DFT results

aluminum nitride (AlN), Hf_{Al}–Nᵢ complex, net charge 0 e
functional: DFT (r2SCAN)
remark: such values missed their lab check
initial-state N 1s core-level shift (CLS, binding-energy scale) from pristine bulk for one atom in the shell 3.1 Å from the defect center, higher in value of the shell's 2 site classes: -0.31 eV
N 1s initial-state CLS (binding-energy scale, perfect-crystal reference) of one atom at a distance of 3.5 Å from the defect centre: -0.39 eV
initial-state N 1s core-level binding-energy shift relative to the perfect crystal (single atom 3.8 Å from the defect center, lower value of the 2 inequivalent sites at that distance): -0.31 eV
initial-state N 1s core-level shift (CLS, binding-energy scale) from pristine bulk for one atom in the shell 3.8 Å from the defect center, higher in value of the shell's 2 site classes: 0.60 eV
N 1s initial-state CLS (binding-energy scale, perfect-crystal reference) of one atom at a distance of 3.9 Å from the defect centre: 0.07 eV

h-BN (P6₃/mmc), Al_{B}–O_{N} complex, expt. lattice, Q = -1
functional: DFT (r2SCAN)
remark: such values missed their lab check
initial-state N 1s core-level binding-energy shift relative to the perfect crystal, averaged over 2 atoms 1.9 Å from the defect center: -2.01 eV
initial-state N 1s core-level binding-energy shift relative to the perfect crystal, averaged over 2 atoms 2.6 Å from the defect center: -0.29 eV
initial-state N 1s core-level binding-energy shift relative to the perfect crystal, averaged over 2 atoms 3.3 Å from the defect center: -0.26 eV
N 1s initial-state CLS (binding-energy scale, perfect-crystal reference) of one atom at a distance of 3.4 Å from the defect centre: -1.45 eV
initial-state N 1s core-level binding-energy shift relative to the perfect crystal, averaged over 2 atoms 3.6 Å from the defect center: -1.58 eV